With r2SCAN+rVV10, we obtain for NiMgO2 (P4/mmm, #123) a D_calc of 5.29 g/cm3, an energy relative to the most stable decomposition products of -5 meV/atom and a cohesive energy Ec of 5.25 eV/atom.